Computed values

BiSb3S4O4 (space group Amm2); HSE06 (remark: doubtful: the cell and its end members may not have kept one structure); alloy formation enthalpy from the I4/mmm parent compounds BiSO and SbSO -7.796 meV/atom
BiSbS2O2 (space group Cmcm); SOGGA (remark: doubtful: the cell and its end members may not have kept one structure); alloy formation enthalpy from the I4/mmm parent compounds BiSO and SbSO -11.23 meV/atom